RPA@r2SCAN run on carbon dioxide (CO2) (No. 136), started as P41212 finished: relative energy E_rel (reference: P42/mnm structure) = 0.94 meV per atom
HISS+SOC run on carbon diselenide (CSe2) (No. 64) (remark: doubtful: it includes the strain energy of another functional's geometry) finished: relative energy E_rel (reference: P42/mnm structure) = -8.76 meV per atom